DFT results

When N on S's site in free-standing monolayer MoSSe (Janus 2H) is calculated with r2SCAN+rVV10 (remark: not checked against measurements), the formation energy of the neutral defect, referenced to N₂ gas and α-S is 1.95 eV.